Computed values

DFT-HSE06 run on BaYLiAg (I4/mmm) finished: calculated energy gap = 0.0 eV
PET-OMAD-S (machine-learned potential) run on ScWV4 (F-43m) finished: bulk modulus = 165 GPa